wurtzite GaN (P63mc), Zn on Ga's site next to interstitial F, charge 0, C1 symmetry by PBEsol at r2SCAN's lattice (remark: the structure may be metastable in r2SCAN) → F–N bond length at the defect (72-site supercell, single k-point) 1.526 Å